Relaxed structures from a DFT study of interstitial Na at the Cd core of the 30° Shockley partial in CdTe (F-43m)

They can include metastable forms and reference structures, such as a clean host or a free molecule. Learned potentials proposed many of the starting structures, and made any amorphous part.

The defect in the dipole's cell (Cd288NaTe288, charge -1), relaxed in r2SCAN:
577
Lattice="24.8616 -22.7179 1.0841 23.4425 22.7179 -1.3517 0 0 18.5481" pbc="T T T"
Cd 33.176 11.874 -0.673
Cd 30.551 8.054 -0.555
Te 30.517 10.884 -0.564
Cd 17.078 11.77 -0.561
Te 17.113 14.629 -0.552
Te 27.887 7.09 -0.475
Cd 22.481 8.006 -0.466
Te 22.471 10.851 -0.498
Cd 25.148 11.808 -0.501
Te 25.166 14.648 -0.466
Cd 19.805 15.56 -0.473
Cd 27.844 15.618 -0.511
Te 19.876 18.408 -0.382
Te 27.89 18.452 -0.419
Cd 22.566 19.382 -0.364
Cd 25.515 0.474 -0.157
Te 30.907 -0.484 -0.146
Cd 17.441 0.381 -0.066
Te 20.352 -4.246 0.121
Cd 23.012 -3.304 0.05
Cd 31.098 -3.318 0.083
Te 36.629 -4.139 0.166
Cd 37.249 0.79 0.219
Te 17.762 -8.033 0.343
Cd 36.597 -7.012 0.301
Cd 15.04 -3.243 0.341
Cd 12.413 -7.073 0.612
Cd 39.357 -3.312 0.632
Te 9.733 -8.028 0.729
Te 12.395 -4.276 0.688
Cd 7.129 -3.274 0.847
Te 47.607 -0.492 0.862
Cd 44.956 0.47 0.911
Te 7.23 -0.441 0.963
Te 39.733 -0.51 1.138
Cd 4.596 0.511 1.088
Te 4.865 3.344 1.328
Cd 7.587 4.266 1.335
Cd 39.896 4.359 1.307
Te 7.65 7.119 1.437
Te 39.931 7.17 1.405
Cd 10.367 7.995 1.545
Te 13.109 3.185 1.609
Te 37.239 3.457 1.591
Cd 34.538 8.126 1.611
Te 34.527 10.941 1.636
Cd 13.06 11.816 1.626
Te 15.753 7.045 1.722
Cd 15.767 4.177 1.772
Cd 31.98 4.264 1.793
Te 31.903 7.099 1.756
Cd 18.432 7.984 1.807
Cd 26.523 8.034 1.835
Te 18.434 10.841 1.765
Te 26.497 10.871 1.816
Cd 21.116 11.781 1.818
Cd 29.17 11.835 1.756
Te 21.148 14.629 1.847
Te 29.175 14.666 1.8
Te 21.258 3.308 1.919
Te 29.327 3.303 1.933
Cd 23.924 4.245 1.945
Te 23.852 7.086 1.858
Cd 23.83 15.589 1.857
Te 23.89 18.431 1.948
Cd 26.574 19.41 1.908
Cd 13.586 0.312 1.98
Te 35.096 -0.368 2.122
Cd 29.531 0.473 2.137
Te 18.864 -0.481 2.247
Te 26.876 -0.48 2.168
Cd 21.5 0.48 2.157
Cd 24.376 -18.441 2.444
Te 24.38 -4.247 2.373
Te 32.521 -4.225 2.408
Cd 19.003 -3.304 2.446
Cd 27.051 -3.314 2.357
Cd 35.185 -3.206 2.422
Te 21.693 -19.417 2.516
Te 24.466 -15.602 2.529
Cd 27.152 -14.646 2.499
Te 27.177 -11.802 2.519
Cd 29.865 -10.862 2.53
Te 21.781 -8.023 2.538
Te 29.862 -8.013 2.482
Cd 24.452 -7.081 2.477
Cd 32.551 -7.082 2.529
Cd 19.167 -14.62 2.62
Te 35.24 -11.854 2.611
Cd 21.817 -10.852 2.566
Te 37.934 -8.029 2.631
Te 16.366 -4.284 2.624
Te 19.144 -11.799 2.666
Cd 16.416 -7.094 2.67
Cd 13.768 -10.852 2.845
Te 13.749 -8.039 2.913
Cd 40.638 -7.159 2.859
Te 40.699 -4.301 2.953
Cd 43.409 -3.403 3.038
Cd 11.117 -3.273 3.033
Cd 8.405 -7.069 3.053
Te 8.433 -4.25 3.147
Te 43.772 -0.565 3.296
Te 11.181 -0.468 3.324
Cd 8.573 0.545 3.262
Cd 41.22 0.493 3.344
Na 37.816 0.944 3.333
Te 3.271 -0.466 3.402
Cd 0.622 0.491 3.461
Te 41.175 3.318 3.634
Te 8.942 3.355 3.66
Cd 38.59 8.114 3.725
Cd 11.713 4.188 3.858
Cd 35.856 4.429 3.866
Te 11.694 7.056 3.888
Te 35.9 7.224 3.932
Cd 14.39 7.968 4.037
Te 14.397 10.843 3.959
Cd 33.173 11.879 3.957
Te 17.201 3.288 4.133
Te 19.806 7.077 4.139
Cd 30.543 8.056 4.066
Te 22.471 10.857 4.14
Te 30.514 10.886 4.068
Cd 17.085 11.765 4.085
Cd 25.148 11.811 4.135
Te 17.121 14.623 4.097
Cd 27.845 15.621 4.124
Te 33.29 3.323 4.156
Cd 19.869 4.229 4.225
Cd 27.957 4.262 4.23
Te 27.88 7.096 4.155
Cd 22.483 8.013 4.171
Te 25.167 14.65 4.171
Cd 19.814 15.548 4.176
Te 27.892 18.454 4.215
Cd 33.532 0.495 4.329
Te 25.3 3.308 4.271
Te 19.886 18.396 4.276
Cd 22.576 19.372 4.282
Te 14.895 -0.501 4.49
Te 22.863 -0.474 4.483
Te 30.898 -0.49 4.469
Cd 25.513 0.478 4.466
Cd 17.513 0.478 4.566
Cd 28.399 -18.432 4.734
Te 28.428 -4.247 4.686
Cd 23.02 -3.304 4.686
Cd 31.112 -3.328 4.705
Te 25.701 -19.392 4.758
Cd 20.418 -18.433 4.85
Te 28.486 -15.587 4.815
Cd 31.186 -14.657 4.843
Cd 25.831 -10.862 4.836
Te 25.809 -8.022 4.797
Cd 28.489 -7.09 4.792
Te 20.365 -4.256 4.763
Te 36.605 -4.171 4.797
Te 20.468 -15.603 4.936
Cd 23.147 -14.644 4.854
Te 23.152 -11.808 4.882
Te 31.212 -11.803 4.852
Cd 33.912 -10.894 4.929
Te 33.915 -8.025 4.86
Cd 20.429 -7.081 4.86
Cd 36.596 -7.052 4.932
Cd 15.021 -3.279 4.941
Cd 17.798 -10.859 4.992
Te 17.767 -8.041 4.983
Te 15.119 -11.789 5.152
Cd 12.414 -7.082 5.247
Te 12.389 -4.276 5.346
Cd 39.313 -3.389 5.26
Te 9.73 -8.023 5.364
Cd 7.132 -3.276 5.476
Te 47.642 -0.503 5.531
Te 39.591 -0.491 5.628
Te 7.248 -0.442 5.588
Cd 45.016 0.487 5.642
Cd 4.612 0.513 5.726
Cd 12.489 0.31 5.822
Te 4.875 3.346 5.963
Cd 7.603 4.261 5.992
Cd 39.95 4.367 5.979
Te 39.917 7.171 6.042
Te 7.655 7.116 6.081
Te 13.027 3.177 6.176
Te 37.247 3.467 6.22
Cd 10.376 7.976 6.227
Cd 34.522 8.142 6.246
Te 34.523 10.953 6.269
Cd 13.058 11.813 6.264
Cd 15.737 4.083 6.431
Te 15.731 6.98 6.363
Te 31.886 7.122 6.393
Te 18.428 10.817 6.408
Cd 29.167 11.836 6.388
Te 29.171 14.666 6.435
Cd 31.926 4.297 6.452
Te 23.851 7.087 6.493
Cd 18.402 7.954 6.451
Cd 26.52 8.037 6.47
Te 26.496 10.873 6.452
Cd 21.11 11.764 6.463
Te 21.151 14.614 6.494
Cd 23.832 15.579 6.499
Cd 26.583 19.402 6.55
Cd 37.254 0.718 6.571
Te 21.26 3.307 6.558
Te 29.295 3.305 6.565
Cd 23.924 4.248 6.576
Te 23.898 18.422 6.594
Te 26.864 -0.482 6.793
Te 34.826 -0.521 6.781
Cd 21.501 0.477 6.782
Cd 29.516 0.479 6.756
Te 18.867 -0.476 6.876
Te 24.381 -4.248 7.011
Cd 27.052 -3.315 6.993
Cd 24.4 -18.434 7.089
Cd 27.155 -14.645 7.135
Te 29.848 -8.023 7.119
Cd 24.451 -7.083 7.114
Te 32.49 -4.253 7.054
Cd 35.193 -3.381 7.112
Cd 18.985 -3.304 7.064
Te 21.714 -19.402 7.168
Te 24.469 -15.597 7.168
Te 27.173 -11.803 7.155
Cd 21.816 -10.853 7.205
Cd 29.861 -10.871 7.166
Te 21.78 -8.024 7.179
Cd 32.537 -7.111 7.167
Cd 19.163 -14.623 7.263
Te 35.241 -11.865 7.259
Te 19.141 -11.802 7.305
Te 37.935 -8.032 7.271
Cd 16.415 -7.079 7.298
Te 16.35 -4.273 7.254
Cd 13.767 -10.848 7.48
Te 13.751 -8.037 7.549
Cd 40.634 -7.144 7.491
Te 40.689 -4.276 7.581
Cd 8.399 -7.067 7.691
Cd 43.406 -3.369 7.67
Cd 11.08 -3.212 7.664
Te 8.419 -4.252 7.785
Te 43.593 -0.516 7.895
Cd 8.643 0.438 7.903
Te 3.294 -0.473 8.043
Cd 40.993 0.538 7.974
Cd 0.653 0.49 8.123
Te 11.232 -0.48 8.153
Te 8.925 3.292 8.308
Te 41.183 3.34 8.29
Cd 38.581 8.114 8.377
Cd 11.698 4.045 8.517
Cd 35.838 4.417 8.543
Te 11.703 6.961 8.539
Te 35.89 7.215 8.547
Te 14.394 10.829 8.591
Cd 33.168 11.888 8.591
Cd 14.373 7.954 8.66
Cd 30.527 8.072 8.709
Te 30.509 10.898 8.705
Cd 17.077 11.77 8.716
Te 17.112 14.632 8.729
Te 17.192 3.237 8.78
Te 33.264 3.325 8.781
Te 19.806 7.062 8.774
Te 27.87 7.099 8.792
Cd 22.483 8.001 8.812
Te 22.473 10.847 8.782
Cd 25.15 11.803 8.777
Te 25.17 14.643 8.813
Cd 19.805 15.563 8.806
Cd 27.848 15.614 8.766
Te 25.283 3.305 8.908
Cd 19.846 4.21 8.859
Cd 27.934 4.267 8.871
Te 19.873 18.413 8.904
Te 27.896 18.448 8.859
Cd 22.568 19.379 8.914
Te 14.859 -0.552 8.96
Te 22.84 -0.479 9.118
Te 30.829 -0.504 9.102
Cd 25.485 0.475 9.086
Cd 33.439 0.514 9.065
Cd 17.443 0.381 9.209
Te 28.416 -4.257 9.325
Cd 23.007 -3.309 9.32
Te 25.711 -19.392 9.404
Cd 28.407 -18.433 9.371
Te 25.803 -8.028 9.436
Cd 28.483 -7.099 9.433
Te 20.347 -4.25 9.392
Cd 31.098 -3.34 9.362
Cd 20.431 -18.425 9.501
Te 28.483 -15.589 9.452
Cd 31.18 -14.655 9.477
Cd 23.146 -14.644 9.493
Te 23.149 -11.81 9.52
Te 31.207 -11.803 9.49
Cd 25.829 -10.866 9.475
Te 33.908 -8.024 9.501
Cd 20.42 -7.075 9.497
Te 36.617 -4.204 9.473
Te 20.464 -15.597 9.578
Cd 17.793 -10.855 9.629
Cd 33.905 -10.887 9.562
Te 17.758 -8.037 9.615
Cd 36.598 -7.085 9.585
Cd 15.04 -3.243 9.615
Te 15.114 -11.79 9.787
Cd 12.414 -7.072 9.885
Cd 39.323 -3.365 9.905
Te 9.73 -8.018 9.998
Te 12.395 -4.275 9.961
Cd 7.133 -3.275 10.124
Te 47.583 -0.493 10.145
Te 39.564 -0.49 10.244
Te 7.241 -0.442 10.242
Cd 44.933 0.473 10.227
Cd 4.609 0.51 10.376
Te 4.869 3.344 10.606
Cd 7.591 4.264 10.611
Cd 39.934 4.375 10.634
Te 7.65 7.116 10.711
Te 39.913 7.182 10.689
Cd 10.368 7.99 10.819
Cd 37.19 0.779 10.888
Te 13.112 3.186 10.884
Te 37.224 3.531 10.855
Cd 34.518 8.15 10.867
Te 34.52 10.96 10.898
Cd 13.064 11.797 10.904
Cd 15.77 4.178 11.047
Te 15.754 7.046 10.998
Te 31.881 7.132 11.022
Te 18.434 10.842 11.041
Cd 29.17 11.834 11.037
Cd 31.905 4.31 11.09
Te 23.853 7.08 11.136
Cd 18.433 7.984 11.084
Cd 26.523 8.031 11.12
Te 26.499 10.868 11.094
Cd 21.117 11.782 11.096
Te 21.148 14.63 11.124
Te 29.177 14.665 11.078
Cd 23.831 15.588 11.133
Te 21.259 3.305 11.196
Te 29.276 3.306 11.195
Cd 23.926 4.24 11.227
Te 23.891 18.429 11.225
Cd 26.576 19.407 11.184
Cd 13.592 0.313 11.258
Te 26.805 -0.496 11.422
Te 34.818 -0.515 11.371
Cd 21.504 0.476 11.434
Cd 29.436 0.479 11.379
Te 18.866 -0.482 11.522
Te 24.367 -4.257 11.644
Cd 27.038 -3.325 11.632
Cd 24.392 -18.439 11.73
Te 32.485 -4.255 11.701
Cd 19.002 -3.306 11.719
Te 21.709 -19.415 11.81
Te 24.465 -15.601 11.807
Cd 27.152 -14.651 11.775
Te 27.171 -11.808 11.794
Cd 21.811 -10.855 11.842
Cd 29.859 -10.876 11.808
Te 21.772 -8.027 11.812
Te 29.846 -8.028 11.759
Cd 24.443 -7.089 11.751
Cd 32.535 -7.113 11.817
Cd 35.183 -3.369 11.767
Cd 19.158 -14.618 11.908
Te 35.24 -11.86 11.885
Te 19.136 -11.798 11.941
Te 37.94 -8.05 11.918
Cd 16.416 -7.095 11.944
Te 16.366 -4.284 11.898
Cd 13.768 -10.852 12.122
Cd 40.631 -7.134 12.13
Te 13.749 -8.04 12.185
Te 40.681 -4.272 12.225
Cd 8.407 -7.07 12.331
Cd 43.393 -3.356 12.306
Cd 11.121 -3.274 12.309
Te 8.437 -4.251 12.423
Te 43.571 -0.509 12.52
Cd 8.581 0.545 12.542
Te 11.188 -0.469 12.602
Cd 40.939 0.494 12.632
Te 3.264 -0.468 12.677
Cd 0.615 0.486 12.738
Te 41.161 3.318 12.929
Te 8.945 3.355 12.937
Cd 38.574 8.112 13.031
Cd 11.715 4.188 13.133
Cd 35.82 4.455 13.181
Te 11.695 7.055 13.163
Te 35.873 7.252 13.176
Te 14.399 10.841 13.241
Cd 33.176 11.876 13.237
Cd 14.391 7.967 13.313
Te 30.516 10.886 13.348
Te 17.205 3.288 13.409
Te 33.242 3.346 13.399
Te 19.809 7.076 13.415
Te 27.884 7.089 13.437
Cd 30.546 8.055 13.365
Te 22.474 10.855 13.416
Cd 17.082 11.779 13.356
Cd 25.151 11.808 13.415
Te 17.114 14.638 13.366
Te 25.168 14.648 13.447
Cd 19.805 15.57 13.443
Cd 27.847 15.618 13.403
Cd 19.874 4.228 13.505
Cd 27.96 4.254 13.533
Cd 22.487 8.01 13.451
Te 19.87 18.417 13.536
Te 27.893 18.452 13.491
Cd 22.562 19.381 13.548
Cd 33.353 0.531 13.596
Te 25.301 3.302 13.555
Te 30.754 -0.511 13.702
Te 14.901 -0.5 13.768
Te 22.862 -0.477 13.765
Cd 17.521 0.477 13.844
Cd 25.514 0.473 13.76
Te 25.704 -19.397 14.042
Cd 28.4 -18.435 14.013
Te 20.361 -4.258 14.038
Te 28.404 -4.264 13.96
Cd 23.017 -3.307 13.962
Cd 31.086 -3.333 14.006
Cd 20.393 -18.44 14.133
Te 28.484 -15.592 14.091
Cd 31.185 -14.664 14.118
Cd 23.135 -14.649 14.13
Te 31.209 -11.812 14.128
Cd 25.822 -10.871 14.112
Te 25.794 -8.033 14.072
Te 33.913 -8.04 14.139
Cd 20.427 -7.082 14.137
Cd 28.473 -7.103 14.07
Te 36.634 -4.202 14.101
Te 20.458 -15.607 14.214
Te 23.143 -11.814 14.157
Cd 33.911 -10.905 14.204
Cd 36.597 -7.071 14.219
Cd 15.024 -3.279 14.216
Cd 17.794 -10.859 14.272
Te 17.765 -8.042 14.258
Te 15.116 -11.788 14.429
Cd 12.416 -7.083 14.522
Cd 39.335 -3.277 14.545
Te 9.733 -8.025 14.64
Te 12.392 -4.277 14.622
Cd 7.134 -3.279 14.752
Te 47.578 -0.492 14.777
Cd 44.925 0.469 14.846
Te 7.248 -0.445 14.862
Te 39.486 -0.449 14.883
Cd 4.611 0.511 14.998
Cd 12.494 0.308 15.101
Te 4.877 3.343 15.241
Cd 7.604 4.26 15.268
Cd 39.854 4.338 15.263
Te 39.914 7.158 15.325
Te 37.18 3.479 15.415
Te 7.655 7.114 15.357
Te 13.028 3.176 15.452
Cd 10.376 7.975 15.502
Cd 34.534 8.134 15.532
Te 34.526 10.948 15.546
Cd 13.056 11.817 15.546
Te 15.731 6.981 15.639
Cd 15.738 4.083 15.705
Te 31.9 7.102 15.674
Cd 18.401 7.958 15.722
Te 18.426 10.821 15.676
Te 26.5 10.868 15.73
Cd 21.107 11.771 15.731
Cd 29.172 11.832 15.672
Te 29.173 14.662 15.713
Te 21.268 3.306 15.838
Cd 31.965 4.268 15.776
Te 23.859 7.084 15.772
Cd 26.53 8.031 15.755
Te 21.145 14.622 15.757
Cd 23.827 15.586 15.768
Cd 26.576 19.405 15.819
Te 34.649 -0.563 15.854
Te 29.318 3.295 15.854
Cd 23.934 4.244 15.864
Te 23.89 18.428 15.858
Te 26.869 -0.482 16.087
Cd 21.512 0.476 16.07
Cd 29.532 0.465 16.077
Cd 37.16 0.714 16.111
Te 18.876 -0.474 16.155
Te 24.375 -4.251 16.288
Te 32.462 -4.286 16.33
Cd 18.988 -3.302 16.341
Cd 27.045 -3.315 16.272
Cd 35.145 -3.332 16.348
Te 21.694 -19.417 16.441
Cd 24.374 -18.443 16.362
Te 24.46 -15.606 16.44
Cd 27.145 -14.655 16.41
Te 27.164 -11.813 16.43
Cd 29.852 -10.886 16.441
Te 29.832 -8.041 16.393
Cd 24.448 -7.085 16.391
Cd 32.52 -7.131 16.444
Cd 19.149 -14.628 16.543
Te 35.242 -11.867 16.535
Cd 21.812 -10.856 16.482
Te 21.777 -8.027 16.455
Te 16.353 -4.272 16.53
Te 19.139 -11.806 16.581
Te 37.935 -8.031 16.56
Cd 16.416 -7.078 16.574
Cd 13.768 -10.847 16.76
Te 13.752 -8.035 16.826
Cd 40.63 -7.125 16.764
Te 40.69 -4.268 16.851
Cd 43.398 -3.346 16.941
Cd 11.08 -3.214 16.938
Cd 8.402 -7.074 16.97
Te 8.42 -4.257 17.061
Te 43.59 -0.506 17.155
Cd 8.641 0.437 17.177
Cd 40.912 0.41 17.233
Te 3.273 -0.469 17.304
Te 11.23 -0.481 17.428
Cd 0.625 0.488 17.359
Te 41.134 3.265 17.542
Te 8.925 3.291 17.584
Cd 38.58 8.116 17.65
Cd 11.697 4.046 17.791
Cd 35.932 4.409 17.78
Te 11.703 6.962 17.815
Te 35.897 7.219 17.834
Cd 14.372 7.956 17.935
Te 14.393 10.831 17.87
Te 19.805 7.064 18.045
Te 17.192 3.237 18.054
Te 33.347 3.282 18.058
Cd 19.845 4.213 18.131
Te 14.858 -0.552 18.232
Te 25.305 3.305 18.192
Cd 27.965 4.255 18.161
Cd 33.594 0.433 18.3
Te 22.862 -0.473 18.405
Cd 28.399 -18.434 18.642
Te 28.419 -4.254 18.599
Te 25.702 -19.395 18.671
Te 28.482 -15.589 18.725
Te 25.805 -8.029 18.711
Cd 28.484 -7.095 18.708
Cd 20.353 -18.46 18.758
Te 20.458 -15.623 18.845
Cd 23.133 -14.656 18.765
Cd 31.178 -14.651 18.752
Te 23.147 -11.818 18.794
Te 31.212 -11.799 18.764
Cd 25.825 -10.868 18.75
Cd 33.91 -10.876 18.836
Te 33.921 -8.014 18.771
Cd 20.424 -7.071 18.773
Cd 17.797 -10.852 18.904
Te 15.12 -11.785 19.065
